Computed values

ZrRuIrAl in F-43m, no. 216; r²SCAN; lowest zone-center optical phonon frequency (negative if imaginary): 191.0 cm-1
InAl2N3 in I-4m2, no. 119, (001)-plane biaxial strain: +0.5%; HSE; calculated bandgap energy: 2.93 eV
Ru4Al3Sn in Pmmm; SCAN+rVV10; V/N: 13.8 Å³ per atom
MoB4 in P63/mmc, no. 194; PBEsol+DMFT; max. long-lived d moment (PM state): 0.000 μB; maximum short-time (τ = 0) d-shell moment: 1.712 μB; effective mass enhancement: 1.046
ZrV4Mo in F-43m, no. 216; RPA@r2SCAN; formation enthalpy: 0.00 eV per atom
Ag2CdPbSe2Te2 in Fmm2, no. 42; r²SCAN; lowest zone-center optical phonon frequency (negative if imaginary): 26.37 cm-1
BaGa2H2 in P-3m1, no. 164; GGA-PBEsol; DOS within ~0.2 eV of EF: 0.053 states/eV per atom
MgCd2Zn2O5 in R3m, no. 160; PET-MAD-S 1.6 (machine-learned potential); V/N: 13.5 Å³ per atom
V6CN2 in P-31m, on the lattice of Ta6CN2; GGA-PBEsol; phonon resistivity ρph perpendicular to c at T = 300 K: 108.7 μΩ·cm; c-axis ρe-ph at 300 K: 61.65 μΩ·cm; λep: 0.565; mean free path of electrons at 300 K: 1.965 nm
Ag2B2TeS2Se in C2; r²SCAN; harmonic mean of the directional hole effective masses: 0.544 m0; highest zone-center phonon frequency of the computed cell: 666.5 cm-1
Y2Se2Te in Immm; r²SCAN (remark: without LO-TO splitting); highest-frequency Γ mode without LO–TO splitting: 198 cm-1
Na2PbSnCl6 in R3; r²SCAN; formation enthalpy: -1.58 eV per atom
Y2RhPd in Fm-3m, no. 225; HSE; calculated bandgap energy: 0.00 eV
Y2SiSe in I41/amd, no. 141; HSE; calculated bandgap energy: 0.00 eV
BaW2S6 in C2/m, no. 12; HSE; calculated lowest direct band-gap energy E_dir: 1.573 eV
Ta2Pd in I4/mcm, no. 140; r2SCAN+rVV10; V/N: 17.2 Å³ per atom